Computed values

Compound & Space group & Method & avg. Bader vol. (Y) [Å3] & avg. Bader vol. (Co) [Å3] & avg. Bader vol. (As) [Å3] \\
\hline
As4 Co6 Y1 & P$\bar{6}$m2 & r²SCAN & 13.7 & 11.3 & 16.2 \\